First-principles data

Compound & Symmetry & System & Method & Density of electronic states g(E) within roughly 0.4 eV on either side of the Fermi level [states/eV per atom] \\
\hline
tetragonal LaNiGa$_3$ & I4mm & Y at the La position, substituted fraction x = 1/5 & PBEsol & 0.482 \\